lithium chloride (LiCl) (P6₃mc) (partner: Li(001)) was studied in r2SCAN, where its r2SCAN work of adhesion to Li(001) equals 0.23 J m-2, its wetting ratio Wad/2γ with Li(001) (r²SCAN) equals 0.25 and its r²SCAN-calculated excess energy per unit area of the interface with Li(001) equals 0.48 J m-2.